First-principles data

[v2-sregTM] orthorhombic ScWB2 (scandium tungsten boride) in Amm2, at the lattice parameters of TiWB2: density of states N(E) averaged over approximately EF ± 0.2 eV = 0.305 states/eV per atom
[optB88-vdW] Mn3Fe3Pt2Ni2 in P4mm: density of states N(E) averaged over approximately EF ± 0.2 eV = 0.798 states/eV per atom, spin polarization around the Fermi energy = -5.23 %, largest local spin magnetic moment μ_spin = 3.493 Bohr magnetons
[HSE06 hybrid DFT] orthorhombic intermetallic HfPt in Pmma: density of states N(E) averaged over approximately EF ± 0.2 eV = 0.417 states/eV per atom, average Fermi velocity = 5.956 10⁵ m/s
[AM05] orthorhombic Sn3Si2 (tin silicide) in Imma: density of states N(E) averaged over approximately EF ± 0.2 eV = 0.059 states/eV per atom
[r²SCAN-L] tetragonal intermetallic Ag2Zn5Al in I4/mmm, initial space group I4mm: density of states N(E) averaged over approximately EF ± 0.2 eV = 0.312 states/eV per atom
[OFR2] Pt5Zn in P4/mmm: density of states N(E) averaged over approximately EF ± 0.2 eV = 1.239 states/eV per atom
[r²SCAN+D3(BJ)] orthorhombic TiSe3 (titanium selenide) in Cmcm, under 1 GPa: density of states N(E) averaged over approximately EF ± 0.2 eV = 0.090 states/eV per atom
[OFR2] tetragonal Sc4O3 (scandium oxide) in I4/mmm: density of states N(E) averaged over approximately EF ± 0.2 eV = 0.644 states/eV per atom
[r2SCAN meta-GGA] hexagonal intermetallic Sr3Mg3In2Ga in P-62m (remark: doubtful): density of states N(E) averaged over approximately EF ± 0.2 eV = 0.586 states/eV per atom
[HISS] orthorhombic Fe3SiO in Cmcm: density of states N(E) averaged over approximately EF ± 0.2 eV = 0.206 states/eV per atom, spin polarization around the Fermi energy = -22.34 %, largest local spin magnetic moment μ_spin = 3.301 Bohr magnetons
[r2SCAN meta-GGA] tetragonal intermetallic NiCo6In in P4/mmm, at the lattice parameters of NiCo6Al: density of states N(E) averaged over approximately EF ± 0.2 eV = 0.827 states/eV per atom, spin polarization around the Fermi energy = -70.80 %, largest local spin magnetic moment μ_spin = 1.986 Bohr magnetons, orbital moment of the most magnetic element = 0.071 Bohr magnetons
[WC] cubic intermetallic CaMgNi4 in F-43m: density of states N(E) averaged over approximately EF ± 0.2 eV = 1.074 states/eV per atom
[r2SCAN meta-GGA] WMn2AlB4 in Pmmm, on the lattice of CrMn2AlB4: density of states N(E) averaged over approximately EF ± 0.2 eV = 0.292 states/eV per atom, spin polarization around the Fermi energy = 8.13 %, Hill shear modulus = 219.3 GPa, E_VRH = 546.9 GPa, largest local spin magnetic moment μ_spin = 1.537 Bohr magnetons, Poisson's ratio from the Hill-averaged bulk and shear moduli = 0.247
[BLYP] orthorhombic TiCrAs2 (titanium chromium arsenide) in Pmc21, at the lattice parameters of TiMoAs2: density of states N(E) averaged over approximately EF ± 0.2 eV = 0.663 states/eV per atom
[r²SCAN+rVV10] cubic Mn3Si (manganese silicide) in Fm-3m: density of states N(E) averaged over approximately EF ± 0.2 eV = 0.601 states/eV per atom, average Fermi velocity = 2.609 10⁵ m/s, spin polarization around the Fermi energy = 54.46 %, largest local spin magnetic moment μ_spin = 3.095 Bohr magnetons; vs measured: ordered moment 0.19 μB (D0_3, for Mn, 4.2 K, B/D sites)
[DFT-LDA] tetragonal intermetallic MoIr3Al2 in P4/mmm: density of states N(E) averaged over approximately EF ± 0.2 eV = 0.282 states/eV per atom